First-principles data

MgCdB2O5 (Pc) by r2SCANh -> calculated E_g (direct) 4.58 eV, calculated density 4.29 g/cc, energy above the convex hull of competing phases 37 meV/atom
TiO2 (I4/mmm) by HSE06 hybrid DFT -> calculated electronic band gap 3.12 eV [experimental value: TiO2 (anatase, I41/amd): band gap 3.2 eV (bulk value)]
GeMgNa2 (#63) by DFT (PBE) -> calculated density 2.22 g/cc, energy above the convex hull of competing phases 74 meV/atom, cohesive energy 1.93 eV per atom, density of states at the Fermi level 0.06 per eV per atom
claudetite (arsenic trioxide) (#14) by r2SCAN+D4 -> enthalpy of formation -1.25 eV per atom [experimental value: formation enthalpy -313 kcal/mol for As4O6 (monoclinic, 298 K)]
AsNbTi (#129) by r2SCAN meta-GGA -> volume 16.2 Å3/atom
Ca2O3Pb (#11) by r2SCAN+rVV10 -> calculated density 6.08 g/cc, energy above the convex hull of competing phases 62 meV/atom, cohesive energy 5.23 eV per atom
NaAu2Ga2 (I4/mmm) by r2SCAN meta-GGA -> volume 20.5 Å3/atom
YBO3 (R-3c) by r2SCAN meta-GGA -> calculated E_g (direct) 5.80 eV
NaIn4Br5 (Pmma) by r2SCAN+rVV10 -> net magnetization 0.00 μB/atom
Cl3Cr7Se9 (#1) by r2SCAN meta-GGA -> volume 21.7 Å3/atom
Na4CuO4 (I4/m) by r2SCAN meta-GGA -> volume 13.2 Å3/atom
lithium hexafluoroplumbate (#162) by HSE06 hybrid DFT -> volume 11.4 Å3/atom
MgReO4 (P2/c) by r2SCAN meta-GGA -> calculated electronic band gap 0.00 eV
I6MnPb2 (#166) by r2SCAN+rVV10 -> calculated density 5.82 g/cc, energy above the convex hull of competing phases 24 meV/atom, cohesive energy 2.78 eV per atom
AlSi2Y2 (#71) by DFT (PBE) -> modulus of rigidity 58 GPa, Young's modulus 143 GPa
kieserite-type CoSeO4·H2O by r2SCAN+U -> net magnetization 0.00 μB/atom